PBEsol run on Co2AgAl3 [P4/mmm] finished: ΔHf = -0.4 eV/atom
HSE06 run on Al₇As₅Sb₂ [Imm2, #44] (remark: doubtful: it includes the strain energy of another functional's geometry) finished: ΔHf = -0.5 eV/atom
PET-OMat-S (machine-learned potential) run on ordered Ta₂Mo₀.₅W₀.₅Co₅ [Fmmm, #69] finished: ΔHf = -0.1 eV/atom
r2SCAN run on ordered In₀.₅Ga₀.₅S [I4/mcm, #140] finished: ΔHf = -0.7 eV/atom
r2SCAN run on GaPt₉V₂ [P4/mmm, #123] (remark: doubtful: it includes the strain energy of another functional's geometry) finished: ΔHf = -0.5 eV/atom
r2SCAN run on Ca₄FeO₅ [I4/m, #87] (remark: doubtful: the run may have ended in a false, metastable or unconverged electronic or spin state) finished: ΔHf = -2.8 eV/atom
r2SCAN run on MoNb₃Si₂Ti₂ [C2, #5] finished: ΔHf = -0.4 eV/atom
HSE06 run on Pt5Zn3 [Cmmm] finished: ΔHf = -0.6 eV/atom
HSE06 run on NbNi [P4/mmm] (remark: doubtful: it includes the strain energy of another functional's geometry) finished: ΔHf = -0.1 eV/atom; vs experiment: NbNi (phase not stated): formation enthalpy -45.2 kJ/mol
PBEsol run on GePb₅SiSn [P222, #16] finished: ΔHf = 0.3 eV/atom
MACE-MPA-0 (machine-learned potential) run on In₂Lu₃N₁₀Sc₄Y [C2, #5] finished: ΔHf = -1.5 eV/atom
PET-MAD-S 1.6+D3(BJ) (machine-learned potential) run on F₆RaSr₂ [I4/mmm, #139] finished: ΔHf = -4.2 eV/atom
SevenNet-l3i5 (machine-learned potential) run on IrNiSi₄ [R3̄m, #166] finished: ΔHf = -0.4 eV/atom
r2SCAN run on KPbP [P63mc] finished: ΔHf = -0.4 eV/atom
PBEsol run on PtZn₃ [I4/mmm, #139] finished: ΔHf = -0.4 eV/atom
PBEsol run on AsScSr [I4/mmm, #139] finished: ΔHf = -0.9 eV/atom
PBEsol run on ordered In₀.₅Ga₀.₅S₀.₅Se₀.₅ [Pmn2₁, #31] finished: ΔHf = -0.5 eV/atom
r2SCAN run on Al₈Ru [I4/mmm, #139] finished: ΔHf = -0.2 eV/atom
rVV10 run on In3SeF7 [P3m1] finished: ΔHf = -2.1 eV/atom
PBEsol run on C₂CuSc₂ [C2/m, #12] finished: ΔHf = -0.2 eV/atom
mBEEF run on NiTi [Pnma, #62] (remark: doubtful: it includes the strain energy of another functional's geometry) finished: ΔHf = -0.4 eV/atom; vs experiment: NiTi (B2, Pm-3m): formation enthalpy -67 kJ/mol, or -0.347 eV/atom
optPBE-vdW run on Pd2TeSe6 [P-31m] (remark: doubtful: it includes the strain energy of another functional's geometry) finished: ΔHf = -0.1 eV/atom
SCAN run on ordered PtSe₀.₁₂₅S₀.₈₇₅ [P1, #1] (remark: doubtful: it includes the strain energy of another functional's geometry) finished: ΔHf = -0.5 eV/atom
r²SCAN+rVV10 run on MnNaO₆Si₂ [C2/c, #15] finished: ΔHf = -2.7 eV/atom
r2SCAN run on ordered In₀.₁₂₅Ga₀.₃₇₅Al₀.₅Sb [C2, #5] finished: ΔHf = -0.2 eV/atom
LDA run on Ag₂CuIn₄ [C2/m, #12] (remark: doubtful: it includes the strain energy of another functional's geometry) finished: ΔHf = 0.0 eV/atom
SOGGA run on La4PtNiPd2 [Pmm2] finished: ΔHf = -0.7 eV/atom
HSE06 run on Al₈CuIrNi₄Pt₂ [C2/m, #12] finished: ΔHf = -0.8 eV/atom
MACE-MPA-0+D3(BJ) (machine-learned potential) run on H₃LiS₂ [C2/m, #12] (remark: doubtful: it relaxed to a cell whose proportions differ from the given one's by over 8%) finished: ΔHf = -0.6 eV/atom
PBEsol run on LuO₃V perovskite finished: ΔHf = -3.0 eV/atom
HSE06 run on Au₂Zn₃ [P3̄m1, #164] (remark: doubtful: it includes the strain energy of another functional's geometry) finished: ΔHf = -0.2 eV/atom
PBEsol run on ordered SrCuSc₀.₂₅Al₀.₇₅N [I4mm, #107] finished: ΔHf = -0.5 eV/atom